Computed values

Compound  Space group  System  Theory  Remark  Isotropic elastic dipole (positive for lattice expansion) [eV]
Nb  Im-3m  Re on Nb's site  RPBE  the same calculation in PBEsol missed its lab check  -4.5